At the r2SCAN level, a neutral vacancy on the O sublattice (V$_{O}$) in Ca$_{3}$CdTe$_{4}$O$_{16}$ (P2) (O-rich) shows a ΔE$_{f}$ of 1.97 eV.
According to r2SCAN, CaHg2O2 (Cmc21) has a net spin moment of 0.00 μB/atom.
At the HSE06 level, ordered In$_{0.875}$Al$_{0.125}$P (F$\bar{4}$3m) shows a calculated E$_{g}$^SOC of 1.67 eV.
Experimentally, HfN (Fm-3m) has a density of 13.8 g/cm³ and a cohesive energy of 371 kcal/mol, or 8.04 eV per atom. According to r²SCAN+rVV10, rock-salt HfN (Fm$\bar{3}$m) has a ρ$_{calc}$ of 13.90 g/cm³, a cohesive energy E$_{c}$ of 7.76 eV/atom and a N(E$_{F}$) of 0.294 per eV per atom.